First-principles data

r2SCAN+D4 gives rhombohedral Bi₅Te₄I in R3m, no. 160 a net magnetization of 0.00 μB/atom.